Calculated properties

## AcMo(PO4)2 (P-3, #147)
r²SCAN+U results
calculated smallest direct gap: 4.86 eV
calculated band gap with SOC: 4.45 eV

## Ni2ZnGa (P4/mmm, #123)
r2SCAN results
reflectivity at 450 nm: 44 %
reflectivity at 550 nm: 48 %
reflectivity at 633 nm: 57 %
reflectivity at 650 nm: 58 %

## CsLiIn2Br8 (R32, #155)
r²SCAN+rVV10 shifted to the HSE06 gap results
refractive index at 589 nm (E ⊥ c): 1.90
n_c(589 nm): 1.86

## Pd4Si (Fdd2, #43)
r2SCAN results
E_f: -0.4 eV per atom